First-principles data

PBEsol+DMFT gives NiAg₇ in Fm3̄m, #225 a maximum dynamically screened moment of a d shell in the paramagnetic state of 0.451 Bohr magnetons, a largest instantaneous d-shell magnetic moment of 0.986 Bohr magnetons and a quasiparticle mass enhancement of 1.776.
HISS predicts that Mg2LaNbO6 in R3 has a computed band gap of 6.13 eV.
DFT-HSE06 predicts that Mg₄Pd₃In in P4/mmm, #123 has a B_0 of 80 GPa.
SevenNet-l3i5 (machine-learned potential) gives ordered AgCd₀.₅Zn₁.₅Al₀.₅Ga₀.₅S₄ in P1, #1 a B_0 of 63 GPa.
DFT-PBEsol gives Ag2SiS3 in Cc (-3% uniaxial strain along [010]) (remark: doubtful) an ε(0) of 10.2.
MS-PBEl gives Ga3NAs2 in P3m1 (at 1.5 GPa) a DOS within ~0.2 eV of E_F of 0.089 states/eV per atom.
DFT-PBEsol gives V2NAs in P63/mmc a formation energy per atom of -0.89 eV atom⁻¹.
DFT-PBEsol predicts that ordered PbSbO₂Br₀.₅Cl₀.₅ in Amm2, #38 (uniaxial strain ∥ [001]: -1.6%) (remark: without LO-TO splitting) has a highest phonon wavenumber at q = 0 (without LO–TO splitting) of 547 1/cm.
DFT-r2SCAN predicts that NaGaPH in P3m1, #156 (remark: doubtful) has an orientationally averaged effective hole mass (harmonic average) of 0.282 m_0.
DFT-PBEsol gives CsZnAs in C2/m, #12 a cell volume per atom of 31.7 Å^3/atom.
TM predicts that ZnBi₂ZrO₆ in R3, #146 has an electron band mass of 0.71 m_0.
DFT-PBEsol gives ordered BaYAgSe₀.₅S₂.₅ in Cm, #8 a formation energy per atom of -1.65 eV atom⁻¹.
r2SCAN+rVV10 predicts that Ge2As2S2Te3 in R3m has a lowest ω_opt(Γ) (< 0 if imaginary) of -92.03 1/cm.
DFT-HSE06 predicts that InGa3N3As in Cm (+3% biaxial strain in the (010) plane, other dimensions held) has a computed band gap of 0.00 eV.
EAM (force field) gives Cu3Au-type TiPt₃ (+2% [111] uniaxial strain, lateral dimensions fixed) a lowest ω_opt(Γ) (< 0 if imaginary) of 80.50 1/cm.
rev-vdW-DF2 gives Bi2S2Se in R-3m (-0.8% uniaxial strain along [1-100]) a strain energy of 0.344 meV per atom and a stress along the uniaxial loading direction (positive for tension) of -0.500 GPa.